First-principles data

InGaZnO₄ in the amorphous phase, O atom (bonded to 2 In, 1 Ga and 1 Zn at 1.89 to 2.37 Å), quenched sample no. 7, free of defects | LAK on r2SCAN geometries (remark: such values missed their lab check; a learned potential made the glass) | ¹⁷O NMR quadrupolar coupling parameter C_Q -2.49 MHz